DFT results

[LAK on r²SCAN geometries] amorphous In-Ga-Zn-O (In:Ga:Zn = 10:1:1), H atom (neighbours In at 1.89 Å (which has 5 O), In at 1.95 Å (4 O), In at 2.44 Å (5 O); nearest O at 2.43 and 2.54 Å) at interstitial H (charge -1; as H on metal; nearest metals In at 1.9 Å, In at 1.9 Å, In at 2.4 Å, Zn at 2.7 Å and In at 3.0 Å) (remark: such values missed their lab check, which had only other elements; a learned potential made the glass; usually not the lowest form at this charge): ²H quadrupole coupling constant C_Q = 0.063 MHz, quadrupolar asymmetry parameter η_Q = 0.23
[r²SCAN+rVV10//rev-vdW-DF2] dissociation of adsorbed cyclo[CH(SiCl2)CHCHCHCH] into adsorbed Cp and SiCl2 on the Si-terminated TiSi(210) surface (lattice parameters b < c < a) (remark: not checked against measurements): ΔE of reaction with adsorbates at infinite separation = -0.21 eV
[a collision-limit estimate on ωB97M-V//PBE0-D3(BJ)] the gas-phase reaction AlHI2 → AlHI + I (remark: not checked against measurements): log10 of an upper bound on the high-pressure rate constant in s⁻¹ at 200 °C = -20.0, log10 of an upper bound on the high-pressure rate constant in s⁻¹ at 300 °C = -13.6, log10 of an upper bound on the high-pressure rate constant in s⁻¹ at 400 °C = -9.1
[HSE06] Si, Cd(Si), charge +1, spin 3/2, about Td symmetry, nucleus: Si with 4 Si at 2.35 Å, 7.72 Å from the atom with the most spin, mean of 12 alike: Voronoi spin population of the atom = 0.016 electrons, PAW-sphere s spin population of the atom = 0.001 electrons, p contribution to the site's PAW-sphere spin magnetisation = 0.007 electrons, atomic d spin population ρ_d (PAW sphere) = 0.001 electrons
[r²SCAN+rVV10] bare β-Si3N4 (0001) surface, C atom (in CH3; bonded to 3 H, and to Si of the surface) of reacted CH4 (split into CH3 (on Si) and H (on N)), coverage = 0.67/nm2 (remark: the surface is metastable, as it has a lower form; other products may be lower): length of the C–H bond = 1.09 Å, adsorbate–surface C–Si bond length = 1.86 Å, height h above the top non-H atom of the adsorbate-free slab = 1.4 Å
[scalar-relativistic MP2] single gas-phase pair of neutral H and Ag atoms, pair energy minus the sum of the isolated-atom energies, lowest state found (remark: not checked against measurements): potential energy of interaction with the atoms 0.25 Å apart = 615.8 eV, potential energy of interaction with the atoms 0.3 Å apart = 420.2 eV, potential energy of interaction with the atoms 0.35 Å apart = 292.5 eV, potential energy of interaction with the atoms 0.4 Å apart = 206.0 eV, potential energy of interaction with the atoms 0.45 Å apart = 146.6 eV, potential energy of interaction with the atoms 0.5 Å apart = 105.5 eV
[r²SCAN+rVV10] coincidence interface of Ir(111) with TiN(001), 16:11 coincidence cell, rotation angle 4.3°, TiN strained by 3.6% and 0.3% (remark: the same calculation in r2SCAN missed its lab check; an idealized interface; the partner is strained, as a thick film wouldn't be; a lower structure may exist): adhesion energy = 2.81 J m⁻²
[PBEsol] Cl substituting for Si at the Σ9 (221)[1-10] symmetric tilt grain boundary in fluorite CoSi2, 0.79 solute atoms per nm² (remark: not checked against measurements): lowest segregation energy relative to the same kind of site in bulk CoSi2 (negative if bound) = -0.92 eV
[r2SCAN] AlN, vacancy-mediated P diffusion on the N sublattice, path: the lowest for long-range travel within one plane, charge +1 (remark: not checked against measurements): activation barrier for hopping = 4.94 eV
[r2SCAN] monoclinic HfO2 (P21/c), Sn on Hf's site next to a vacancy of O, charge 0, on the O site with 3 Hf at 2.04 to 2.14 Å (remark: such values missed their lab check, which had only other elements; the frozen core may make Hf's shifts 10 to 20% too large): initial-state Hf 4f core-level binding energy shift relative to the pristine crystal for an atom 2.6 Å from the defect center = 0.00 eV, initial-state Hf 4f core-level binding energy shift relative to the pristine crystal for an atom 2.9 Å from the defect center = 0.36 eV, initial-state Hf 4f core-level binding energy shift relative to the pristine crystal for an atom 3.8 Å from the defect center = -0.12 eV, initial-state Hf 4f core-level binding energy shift relative to the pristine crystal for an atom 4.0 Å from the defect center = -0.22 eV, initial-state Hf 4f core-level binding energy shift relative to the pristine crystal for an atom 4.3 Å from the defect center = -0.21 eV
[r²SCAN with HSE06 band edges] AlAs, Cr(i), optimal growth conditions for doping, Cr at -0.02 eV on a chemical-potential scale where the pure element is 0 (remark: a lower state may be missing; not checked against measurements): formation energy at the VBM for charge state +2 = 0.46 eV, formation energy at the VBM for charge state +1 = 0.59 eV, E_form (E_F at midgap) = 1.64 eV
[PBEsol ΔSCF on r²SCAN+rVV10 geometries] gaseous triethylphosphine (PEt3), C atom (bonded to 3 H and C; one of 3 alike), free gas-phase molecule: carbon 1s ionisation energy referred to the vacuum level and calibrated against one measured line = 290.50 eV, ΔE_B(C 1s) relative to C bound to 4 H in CH4(g) = -0.34 eV
[ωB97M-V//ωB97X-D3(BJ)] Ir(NO)(g) dissociating to Ir(g) and NO(g) (remark: not checked against measurements; unsure, as CCSD(T) disagrees; includes a large, rough spin-orbit shift): bond dissociation energy (BDE) at 0 K = 2.18 eV
[RPBE//rev-vdW-DF2] reaction RuH2(PF3)2* → RuH(PF3)2* + H* on Ru/Si-terminated CsCl-type RuSi(110) (remark: this method puts whole depositions too far uphill): ΔE of reaction with adsorbates at infinite separation = 0.17 eV
[r²SCAN+rVV10] amorphous Si28B6P4O75 (BPSG, 3 B : 2 P : 14 Si), one CO2 molecule, TS at the diffusion bottleneck of one supercell, ring containing 4 Si, 1 B, 2 P and 7 O, centred 1.7 Å from the nearest atom of the undistorted network, closest approach C···O 2.40 Å (remark: the glass is a bond-switching model): highest harmonic eigenfrequency of the guest with the glass immobilised = 2410 1/cm, 2nd highest guest harmonic frequency in the frozen-host approximation = 1350 1/cm, 3rd highest harmonic frequency of the guest (host atoms fixed) = 630 1/cm, 4th highest harmonic frequency of the guest (host atoms fixed) = 620 1/cm, 5th highest harmonic frequency of the guest (host atoms fixed) = 290 1/cm, 6th highest harmonic frequency of the guest (host atoms fixed) = 250 1/cm
[r²SCAN+rVV10] M-phase (P21/c) Hf0.5Zr0.5O2 (111) film with 2 layers of metal ions and vacuum on both sides, 49 Å² in-plane cell with alternate Hf and Zr layers, 4 O replaced by 4 × 2 F at each of the two surfaces (remark: not checked against measurements; it may have no barrier to the lower form; only metastable): mean bond length of F bound to 1 cation (at the face with the higher vacuum level) = 1.91 Å, mean Bader charge of F bound to 1 cation (at the face with the higher vacuum level) = -0.67 e, ⟨d_M–F⟩ for μ_2-F at the higher-E_vac surface = 2.09 Å, average Bader charge of 2-fold cation-coordinated fluorine at the higher-vacuum-level surface = -0.73 e, ⟨d_M–F⟩ for μ_3-F at the higher-E_vac surface = 2.20 Å, average Bader charge of 3-fold cation-coordinated fluorine at the higher-vacuum-level surface = -0.77 e